r2SCAN run on trigonal MgSi₅C₅ [No. 156] finished: bulk modulus B_0 = 195 GPa
r2SCAN run on rhombohedral BaSr₃Mn₄O₁₂ [No. 166] finished: bulk modulus B_0 = 188 GPa
r2SCAN run on 1:2 ordered perovskite Ba₃MgNb₂O₉ finished: bulk modulus B_0 = 142 GPa
r²SCAN+U run on rhombohedral AgCuCo₂O₄ [No. 166] finished: bulk modulus B_0 = 194 GPa
r²SCAN+rVV10 run on orthorhombic BaDyAgTe₃ [No. 63] finished: bulk modulus B_0 = 41 GPa
r2SCAN run on Ca5Y3Cu8O16 [P4/mmm] finished: bulk modulus B_0 = 146 GPa
r2SCAN run on cubic Ni₃TeO₆ [No. 206] finished: bulk modulus B_0 = 167 GPa
r²SCAN+rVV10 run on orthorhombic CsSb [No. 62] finished: bulk modulus B_0 = 15 GPa
r²SCAN+rVV10 run on rhombohedral PbSn₃O₈ [No. 148] finished: bulk modulus B_0 = 215 GPa
r2SCAN run on tetragonal Ag₂MgSnTe₄ [No. 121] finished: bulk modulus B_0 = 40 GPa
r2SCAN run on tetragonal Li₂Pd₅In₂ [No. 123] finished: bulk modulus B_0 = 110 GPa
r2SCAN run on trigonal KY₂S₃ [No. 164] finished: bulk modulus B_0 = 59 GPa
r2SCAN run on CsPt2As3 [R-3m] finished: bulk modulus B_0 = 28 GPa
r2SCAN run on orthorhombic CaSiN₂ [No. 33] finished: bulk modulus B_0 = 143 GPa
PBEsol run on V5C4 [I4/m] finished: bulk modulus B_0 = 251 GPa
r²SCAN+U+rVV10 run on trirutile Ta₂VO₆ finished: bulk modulus B_0 = 212 GPa
r2SCAN run on ZnSc15N16 [Im-3m] finished: bulk modulus B_0 = 210 GPa
r²SCAN+U run on FeS2O6 [P-1] finished: bulk modulus B_0 = 34 GPa
r2SCAN run on hexagonal Sc₄Mo₅C₉ [No. 194] finished: bulk modulus B_0 = 264 GPa
r²SCAN+rVV10 run on rhombohedral RbNbO₃ [No. 160], non-spin-polarized finished: bulk modulus B_0 = 108 GPa
r²SCAN+rVV10 run on KB3S5 [P1] finished: bulk modulus B_0 = 30 GPa
r2SCAN run on orthorhombic HfZrAl₅Si [No. 25] finished: bulk modulus B_0 = 116 GPa
r2SCAN run on triclinic LaBiTc₂O₁₀ [No. 1] finished: bulk modulus B_0 = 22 GPa
r2SCAN run on monoclinic BeAl₂Ta₂O₉ [No. 9] finished: bulk modulus B_0 = 199 GPa